Formula	Space group	System	Theory	Remark	Substitution energy E_sub [eV]
trigonal RuRhCoAl3	No. 156	Fe_Al center (next to 6 Al, 3 Co, 2 Rh and 3 Ru), 1/18 substitution	PBEsol	-	1.78
monoclinic Sn3PtS4Se4	No. 6	Al_Sn center (next to 3 S and 3 Se), 1/6 substitution	LDA	doubtful: it includes the strain energy of another functional's geometry	-0.81
cubic MgNi2Sb	No. 225	Pb_Sb center, 1/8 substitution	r2SCAN	-	0.81
tetragonal MoOCl4	No. 79	N_O center, 1/4 substitution	HSE06+D3(BJ)	doubtful: it includes the strain energy of another functional's geometry	4.57
orthorhombic TiTaW2Co12	No. 38	Zr_W center (site 1 of 2), 1/4 substitution	r2SCAN	-	-0.39
GeSe2	I-42d	Bi substituting for Ge, 1 in 16	PET-OMat-S (machine-learned potential)	-	1.05
InGaAl2N4	I-42m	Sn substituting for Al, 1 in 8	r2SCAN	-	4.77
kesterite Cu2ZnSnSe4	No. 82	I_Se center, 1/20 substitution	r2SCAN+D3(BJ)	doubtful	0.77
HfTa2WSi2	Fmm2	Ge substituting for Si, 1 in 12	HSE06	-	0.77
MgPt3O6	Cmmm	Sc substituting for Mg, 1 in 4	AM05	doubtful: it includes the strain energy of another functional's geometry	-1.70
tetragonal LaRh2B2N	No. 139	S_N center, 1/5 substitution	r2SCAN+D3(BJ)-ATM	-	0.90
orthorhombic Y2Cu4GaAl3	No. 21	Ge_Al center (4-fold site), 1/9 substitution	LDA	doubtful: it includes the strain energy of another functional's geometry	0.02
γ2-Mn5Al8	No. 160	Ir_Al center (next to 9 Al and 3 Mn), 1/16 substitution	r2SCAN	doubtful: the cells may be in different spin or electronic states, so their differences needn't come from the stated change	-2.88
chalcopyrite CdSnP2	No. 122	As_Sn center, 1/8 substitution	r2SCAN	-	1.48
tetragonal Ag5ZnIn	No. 123	Si_In center, 1/4 substitution	r2SCAN+rVV10	-	1.06
tetragonal Pt2PdAl	No. 127	Ga_Al center, 1/8 substitution	r2SCAN	-	0.85
LaSb5O12	R-3m	Bi substituting for Sb (6-fold site), 1 in 10	PBEsol	-	2.42
trigonal Ge	No. 164	Ir_Ge center, 1/36 substitution	BLYP	doubtful: it includes the strain energy of another functional's geometry	0.40
trigonal InGa3TeSe3	No. 156	I_Te center, 1/4 substitution	rVV10	doubtful	0.01
monoclinic Y4GaTeSe2	No. 10	Al_Ga center, 1/4 substitution	SevenNet-0 (machine-learned potential)	-	0.84
tetragonal Ga2SbBi	No. 115	P_Bi center, 1/8 substitution	LDA	doubtful: it includes the strain energy of another functional's geometry	-0.57
delta-Pd2Al3	-	Cu_Pd center, 1/18 substitution	PET-OMat-S (machine-learned potential)	-	1.38
Hf3ZrS3Se5	P1	I substituting for Se (site 1 of 5), 1 in 10	PBEsol	doubtful: it includes the strain energy of another functional's geometry	0.17
tetragonal Ta2Si	No. 140	In_Si center, 1/8 substitution	HSE06	doubtful: it includes the strain energy of another functional's geometry	3.52